DFT results

MgSn2GeO4 in Pm / rVV10 / CBM effective mass 0.41 m0
AlGaScN3 in P3m1, trigonal, neutral interstitial N, 36-atom supercell / r2SCAN / net spin magnetisation per cell 1 μB / largest atomic spin magnetic moment 0.439 μB
cubic yttrium oxide in Ia-3, cubic, neutral interstitial Li, Y-rich limit, 40-atom supercell / PBEsol / ΔE_f 1.43 eV
Al2CaGe2 in P-3m1, trigonal, Al-site Ga, 1 out of 12 / PBE / unit cell dimension a 4.219 angstrom / lattice constant c 7.165 angstrom / mean dopant-site bond length (CN = 4) 2.602 angstrom / lattice volume change on a per-atom basis 0.181 %
Zn4TeS2Se in Pm, monoclinic / PET-OMAD-S (machine-learned potential) / transverse sound velocity v_t of the polycrystalline aggregate 2.340 km s⁻¹ / Debye temperature from elastic constants 277.6 K
Nb2HfCN2 in Imm2, orthorhombic, (0 1 0) surface plane, slab thickness = 8.8 Å / PBEsol / average nearest-neighbor distance 2.149 angstrom / geometric slab thickness excluding atomic radii 6.852 angstrom / shortest nearest-neighbor distance 2.087 angstrom
PaSb2 in P4/nmm, (100) surface, 4.3 Å film / r2SCAN / E_surf 0.89 J/m2
ReAg2Cl6 in R-3, neutral Re vacancy, 36-atom cell / HSE06 / theoretical largest gap near E_F 0.859 eV / theoretical highest occupied to lowest unoccupied eigenvalue gap 0.356 eV / net spin magnetisation per cell 5 μB / largest atomic spin magnetic moment 1.356 μB